According to Stillinger-Weber (force field), CdHg$_4$Se$_2$Te$_3$ (space group I-4m2) has a volume per atom of 31.5 Å³/atom.

At the OFR2 level, Cd3ZnSeTe3 (space group Pmm2) shows a volume per atom of 31.0 Å³/atom.

According to HSE06, the magnesium mercury zinc selenide MgHgZn$_2$Se$_4$ (space group P-4m2) has a volume per atom of 25.4 Å³/atom.

According to r²SCAN, Hf$_3$Ti$_3$MoW$_2$Cu$_3$ (space group Imm2) has a volume per atom of 16.2 Å³/atom.

According to r²SCAN, the sodium lithium niobium sulfide NaLiNb$_2$S$_4$ (space group P-3m1) has a volume per atom of 16.9 Å³/atom.

At the GGA-PBEsol level, tungsten digermanide (space group I4/mmm) ((001) in-plane biaxial strain of -2%) shows a volume per atom of 14.5 Å³/atom.

At the GGA-PBEsol level, CuHg2AlTe4 (space group Cm) shows a volume per atom of 30.4 Å³/atom.

At the mBEEF level, the titanium vanadium silicide Ti$_2$VSi$_3$ (space group Amm2) (under 12 GPa pressure) shows a volume per atom of 12.9 Å³/atom.